orthorhombic Al3PAsSb (C2221) by PBEsol -> longitudinal speed of sound in a polycrystal 5.760 km/s, transverse speed of sound in a polycrystal 3.219 km/s, elastic Debye temperature 370.3 K
cubic Sr8N4O (F-43m) by MACE-MPA-0+D3(BJ) (machine-learned potential) -> longitudinal speed of sound in a polycrystal 4.248 km/s, transverse speed of sound in a polycrystal 2.259 km/s, elastic Debye temperature 260.3 K